1. Cd2Zn2Te3S (space group Cm): PBEsol+D3(BJ) (remark: doubtful: it includes the strain energy of another functional's geometry) energy of mixing from CdZnTe2 and CdZnS2 in the P3m1 structure 32.09 meV/atom